Simulation summary

When the conversion of adsorbed RuCl4 and adsorbed aluminum into adsorbed RuCl3 and adsorbed AlCl on Ru(0001) is calculated with RPBE//rev-vdW-DF2 (remark: further bonds break past the saddle), the activation barrier with respect to the separately adsorbed reactants is 0.36 eV. When an O atom (bonded to 2 In and 1 Ga; 3.18 Å from the defect) at interstitial H (charge +1; as a hydroxyl; nearest metals In at 2.7 Å, Ga at 2.7 Å, In at 2.8 Å, In at 2.8 Å and Ga at 3.2 Å) in amorphous 4:2:3 indium-gallium-zinc oxide is calculated with r2SCAN meta-GGA (remark: such values missed their lab check; a learned potential made the glass; the sign means little, as η is near 1), the oxygen-17 quadrupolar coupling C_Q is 3.18 MHz and the EFG asymmetry parameter η is 0.94. When a W interstitial in GaN (gallium(III) nitride) (chemical potentials referenced to the elemental phases) is calculated with HSE06 hybrid DFT (remark: a lower state may be missing; a hybrid suits this metal reservoir poorly; not checked against measurements), the E$_{form}$ (E$_F$ at midgap) is 8.48 eV, the stable charge state q at midgap E$_F$ is 2 e, the formation energy at the VBM for charge state +4 is 2.53 eV, the formation energy at the VBM for charge state +3 is 3.77 eV, the formation energy at the VBM for charge state +2 is 5.26 eV and the formation energy at the VBM for charge state 0 is 10.79 eV. When the gas-phase reaction Ti(NMe2)4(NH2Me) → Ti(NMe2)4 + MeNH2 is calculated with r2SCAN-D4//PBE0-D3(BJ) (remark: not checked against measurements), the bond dissociation energy at 298 K (as an enthalpy) is 21.3 kJ mol⁻¹. When the gas-phase reaction Hf(SiMe3)(NMe2)3 → Hf(NMe2)3 + SiMe3 is calculated with a collision-limit estimate on ωB97M(2)//PBE0-D3(BJ) (remark: not checked against measurements), the upper bound on log10(k∞/s⁻¹) at 200 °C is -12.3, the upper bound on log10(k∞/s⁻¹) at 300 °C is -6.7 and the upper bound on log10(k∞/s⁻¹) at 400 °C is -2.8. When the elementary step cyclo[CH(O)CH$_2$CH$_2$CHCHCH$_2$CH$_2$CH]* + O* -> cyclo[C(O)CH$_2$CH$_2$CHCHCH$_2$CH$_2$CH]* + OH* on the Cu(111) surface is calculated with harmonic transition-state theory on rev-vdW-DF2 (remark: this method missed its lab check on barriers), the base-10 logarithm of the per-site forward rate constant in s⁻¹ at 200 °C and unit coverages is 5.6, the base-10 logarithm of the per-site forward rate constant in s⁻¹ at 300 °C and unit coverages is 7.0, the base-10 logarithm of the per-site forward rate constant in s⁻¹ at 400 °C and unit coverages is 8.0 and the log10 of the reverse rate constant in s⁻¹ at 300 °C, per site at unit coverages is -1.8. When the recoil ejection of SiCl3 from the surface of Si(100)-(2×1), with one H on each dimer atom, then modified (added HCl: 3.4 per nm²) (kick along the outward normal to the group SiCl3 as a whole, which has 1 Si-Si bond to the surface and whose Si lies 1.19 Å below the highest atom, 1.18 nm² cell at 0 K, one trajectory after a recoil of 4.373 eV) is calculated with r2SCAN molecular dynamics, the largest slab-atom displacement at the moment the ejected SiCl$_3$ comes clear is 0.71 Å. When an O atom (bonded to 2 In and 1 Ga; 3.18 Å from the defect) at an O vacancy (charge +2; the missing O was bonded to 3 In and 1 Ga; nearest metals In at 2.1 Å, Ga at 2.3 Å, In at 2.5 Å, In at 3.0 Å and Ga at 3.3 Å) in amorphous InGaZnO$_4$ is calculated with r2SCAN meta-GGA (remark: not checked against measurements; a learned potential made the glass; includes a lasting rearrangement of the glass; without the cell's charged background, about 0.2 eV higher per unit of positive charge; with the core hole its sign may differ), the initial-state O 1s binding energy relative to the average for oxygen in the defect-free film is -0.07 eV and the initial-state O 1s core-level binding energy shift relative to the same atom in the defect-free structure is 0.09 eV. When an m-HfO$_2$ ($\bar{1}$11) slab in vacuum (P21/c, 5 cation layers) (+3% equibiaxial strain, adsorbate-free) is calculated with one-shot HSE06 on r2SCAN+rVV10 orbitals and geometries (remark: not checked against measurements; the k-mesh can miss a band edge), the E$_{ea}$ relative to the bulk conduction-band edge (mean of both sides) is 1.99 eV. We ran r2SCAN+rVV10//rev-vdW-DF2 on F atom transfer from adsorbed TiF$_4$ to the Si-terminated C54-TiSi$_2$(111) surface, leaving TiF$_3$* (remark: the same calculation in rev-vdW-DF2 missed its lab check; an earlier saddle may be higher) and found that its activation barrier relative to the adsorbed reactant is 0.16 eV and its saddle-point energy with respect to the gaseous reactant is -0.12 eV. We ran transition-state theory with Eckart tunneling on r2SCAN-D4//ωB97X-D3(BJ) on the gas-phase ligand-exchange reaction AlF$_3$ + SiH$_2$Cl$_2$ → AlClF$_2$ + SiH$_2$ClF (remark: not checked against measurements; overstated, as the saddle lies below the reactants) and found that its log₁₀[k$_∞$(100 °C)/(cm³ molec⁻¹ s⁻¹)] is -11.6, its log₁₀[k$_∞$(200 °C)/(cm³ molec⁻¹ s⁻¹)] is -12.2, its log₁₀[k$_∞$(300 °C)/(cm³ molec⁻¹ s⁻¹)] is -12.5 and its log₁₀[k$_∞$(400 °C)/(cm³ molec⁻¹ s⁻¹)] is -12.7. When an O atom (neighbours Zn at 1.90 Å (which has 4 O), Zn at 1.94 Å (4 O), In at 2.08 Å (4 O); 3.11 Å from the defect) at an O vacancy (charge +1; the missing O was bonded to 3 In; nearest metals In at 2.1 Å, In at 2.2 Å, In at 2.6 Å, In at 3.3 Å and Zn at 3.5 Å) in amorphous In-Ga-Zn oxide (In:Ga:Zn = 2:1:2) is calculated with r2SCAN meta-GGA (remark: not checked against measurements; a learned potential made the glass; this form is never the stable one in HSE06), the isotropic component of the ¹⁷O hyperfine tensor is -47.7 MHz, the smallest-magnitude principal value of the ¹⁷O hyperfine tensor is -38.1 MHz, the principal value of A(¹⁷O) with the second-largest magnitude is -38.2 MHz and the largest-magnitude principal value of the ¹⁷O hyperfine tensor is -66.9 MHz. We ran r2SCAN+rVV10 on AsH$_3$ on am-Al$_2$O$_3$ with a surface OH concentration of 7.2×10¹⁴ cm⁻² (molecularly adsorbed at 0.90 per nm²) (remark: one small patch, and a learned potential made the glass; the surface is metastable, as it has a lower form) and found that its shortest nonbonded distance from As of the adsorbed species to H of the substrate surface is 2.65 Å and its largest adsorption-induced change in As-H bond length is -0.008 Å. We ran r2SCAN-D4//PBE0-D3(BJ) on the gas-phase reaction Ge(acac)2 + H2O → Ge(OH)(acac) + Hacac (acac: acetylacetonato) (remark: not checked against measurements) and found that its enthalpy of reaction at 298 K is -0.7 kJ mol⁻¹. We ran r2SCAN ΔSCF on r2SCAN+rVV10 geometries on a surface C atom (bonded to 3 H and Si; level with the surface's top heavy atom; one of 4 alike) of (101) face of alpha-cristobalite (SiO$_2$) bearing 4.9 silicon-bonded CH$_3$ groups per square nanometer (remark: its lab check passed, but had no case like this) and found that its carbon 1s ionisation energy referred to the vacuum level and calibrated against one measured line is 289.29 eV. When PtS(g) + e⁻ → Pt(g) + S⁻(g) is calculated with r2SCAN-D4//ωB97X-D3(BJ) (remark: not checked against measurements; includes a large, rough spin-orbit shift; a ground state's spin is unsure), the thermochemical threshold at 0 K is 2.37 eV. We ran HSE06 hybrid DFT on a H interstitial complexed with O-site C in ordered Hf$_{0.5}$Zr$_{0.5}$O$_2$ (Pc, No. 7) (polar orthorhombic phase, Hf and Zr in alternate (001) planes, charge 0, spin 1/2, on the O site with 2 Hf and 1 Zr at a mean 2.11 Å, about C1 symmetry, nucleus: Zr with 6 O at 2.05 to 2.29 Å and 1 C at 2.30 Å, 2.3 Å from the atom with the most spin) (remark: this charge is never the stable one; the isotropic part lacks core polarization) and found that its anisotropic component (A∥ − A$_{iso}$)/2 of the ⁹¹Zr hyperfine tensor is -9.61 MHz. We ran LAK + Landauer transport on the Σ31 (651)[-111] symmetric tilt grain boundary in bcc Nb (remark: the same calculation in r2SCAN missed its lab check; may depend on the cell's size) and found that its RA product is 0.500 fΩ m², its mean electron reflection probability is 48.0 % and its Landauer–Büttiker conductance per unit area is 0.9600 ×10¹⁵ S/m². We ran HSE06 on r2SCAN geometries on an In atom (with a share of the trapped electrons; neighbours O at 2.10, 2.13, 2.16 and 2.35 Å; nearest metal In at 2.83 Å; 3.87 Å from the defect) at interstitial H (charge -1; as a hydroxyl; nearest metals Ga at 2.4 Å, In at 2.8 Å, In at 3.0 Å, In at 3.1 Å and In at 3.1 Å) in amorphous 10:1:1 indium-gallium-zinc oxide (remark: such values missed their lab check, which had only other elements; a learned potential made the glass; metals trap two of the electrons, and in HSE06 such forms are almost never as stable as charge +1; includes a lasting rearrangement of the glass) and found that its quadrupole coupling constant C_Q of ¹¹⁵In is 164 MHz and its EFG asymmetry parameter η is 0.63. When gaseous TiF4(py) (name: tetrafluoro(pyridine)titanium) is calculated with binary-encounter-Bethe (BEB) theory on Hartree-Fock orbitals with an ωB97M-V threshold (remark: not checked against measurements; Hartree-Fock's electronic state may differ from DFT's), the Maxwellian electron-impact ionization rate coefficient at T$_e$ = 2 eV is 1.5e-16 m³/s, the Maxwellian electron-impact ionization rate coefficient at T$_e$ = 3 eV is 1.5e-15 m³/s, the Maxwellian electron-impact ionization rate coefficient at T$_e$ = 5 eV is 1.2e-14 m³/s and the Maxwellian electron-impact ionization rate coefficient at T$_e$ = 10 eV is 8.2e-14 m³/s. We ran HISS on the F-decorated Si dangling-bond defect (two Si-Si back bonds, one Si-O back bond) close to the Si(001)-Al$_2$O$_3$ interface (d = 0.6 Å into Si, interface 2: lower Si(001)/Al$_2$O$_3$) (remark: one site in one model; the site was built around H, so may be tight; a lower structure may be missing; not checked against measurements) and found that its ΔE$_{pass}$ (molecular F$_2$ reference, E$_F$ at Si midgap, negative if exothermic) is -5.54 eV and its defect passivation energy with HF as the reactant and 1/2 H$_2$ as the byproduct (Fermi energy at the center of the silicon bandgap, negative if exothermic) is -2.50 eV. We ran r2SCAN meta-GGA on polar o-HfO$_2$ co-doped with cation-site V (12.5%) and anion-site N (6.25%) (zero pressure, single Hf$_{28}$V$_4$O$_{60}$N$_4$ SQS realization, lowest switching path found with all atoms free to move independently, 32 f.u.) (remark: not checked against measurements) and found that its polarization switching barrier is 58.0 meV per formula unit. When the reaction GeH4(g) + Cl* → GeH3* + HCl(g) (exchange with a surface group; the two bonds swap partners) at a surface Ge atom on Cl-terminated Ge(110) (1.36 nm² simulation cell) is calculated with rev-vdW-DF2//r2SCAN+rVV10 (remark: not checked against measurements; includes the strain of a crowded layer), the adsorption energy before reaction (negative if bound) is -0.27 eV and the energy of the separated products relative to the separated reactants is -0.15 eV. We ran r2SCAN+rVV10 on cation-substituted wurtzite AlN with 25 Mg and 25 Zr atoms per 100 cation sites and the dopants filling neighboring c-plane layers one at a time (Al$_{24}$Mg$_{12}$Zr$_{12}$N$_{48}$ supercell, zero stress, monodomain) and found that its clamped-ion term e33^(0) is -0.61 C/m2, its e33 (internal-strain contribution) is 2.15 C/m2 and its elastic stiffness coefficient C33, clamped-ion contribution is 358 GPa.